isolated Cr adatom at the B-type step (triangular microfacet) on Al(111) / r2SCAN+rVV10 (remark: this method missed its lab check on metal adatoms; the adatom is metastable, as it's lower once it enters or rearranges the surface) / step-foot adsorption energy, E_ads = E(slab+atom) − E(slab) − E(atom): -2.849 eV